First-principles data

At the DFT-HSE06 level, Ir_Al in sapphire (Al2O3) (charge +3, spin 3/2, about C3 symmetry, nucleus: Al with 6 O at 1.78 to 2.15 Å, 2.79 Å from the atom with the most spin) (remark: the isotropic part lacks core polarization) shows an aluminum-27 A-tensor principal value closest to zero of -0.11 MHz, an intermediate-magnitude principal value of the ²⁷Al hyperfine tensor of -2.21 MHz and a ²⁷Al principal hyperfine constant Aii (largest in magnitude) of -2.21 MHz.